DFT results

When K2Mg3Cl8 (C2/m) is calculated with r2SCAN+rVV10, the effective electron mass in the b direction is 0.42 mₑ, the m_e* (⊥ bc) is 0.43 mₑ and the electron effective mass along the c axis is 0.47 mₑ. When MnPd12Cu6 (R-3) is calculated with r²SCAN, the V_zz(Mn) is -0.26 ×10²¹ V/m², the quadrupole asymmetry parameter for manganese is 0.00, the magnitude of the Mn quadrupole coupling constant is 2.06 MHz, the highest-frequency Mn NQR line is 0.619 MHz, the V_zz(Cu) is 0.58 ×10²¹ V/m² and the quadrupole asymmetry parameter for copper is 0.93. When C18H22N2O6 (C2) is calculated with r2SCAN + SOC, the bandgap (r2SCAN, SOC included) is 1.73 eV. We ran r²SCAN on Y3Mg3IrPtCu (P-6) and found that its ΔE_f is -0.65 eV atom⁻¹. When Ti3MoRh (Cmcm) is calculated with r²SCAN, the shortest Ti–Mo distance is 2.63 Å and the shortest Ti–Rh distance is 2.64 Å. We ran r²SCAN on Ti27CuP16 (Cm) and found that its net magnetization is 0.023 T and its spin polarisation at the Fermi level is 2 %. We ran r²SCAN on Ba6Pd5O15 (C2) and found that its conduction-band density-of-states effective mass is 6.0 mₑ, its N_c at 300 K is 3.7e+20 cm⁻³, its spacing of the two lowest CBs is 0.00 eV, its density of states effective mass of holes is 19 mₑ, its 300 K effective density of valence-band states N_V is 2.1e+21 cm⁻³ and its valence-band separation E_v1 − E_v2 is 0.24 eV. When Ca6Mg7 (R-3m) is calculated with r²SCAN, the average Bader volume of Ca is 22.8 Å³ and the average Bader volume of Mg is 38.0 Å³. When SrMgPdSn2 (P4/nmm) is calculated with r²SCAN, the shear modulus μ is 27.6 GPa, the Young's modulus (Y) is 71.6 GPa, the Poisson coefficient is 0.30, the mass density is 5.96 g/cm3, the B is 58.3 GPa and the universal anisotropy is 0.29. We ran HSE06 on MgMn2I6 (C2/m) and found that its calculated energy band gap is 3.46 eV. When SrAg2(CO3)2 (P-3) is calculated with r2SCAN+rVV10, the electron effective mass in the ab plane is 0.57 mₑ and the electron effective mass along the c axis is 0.94 mₑ. When C10H12N4O2SZn (P-1) is calculated with r2SCAN+rVV10, the conduction-band effective mass at 15° from [1−10] is 3.0 mₑ, the conduction-band effective mass at 15° from [111] is 11 mₑ and the conduction-band effective mass at 17° from [10−1] is 19 mₑ.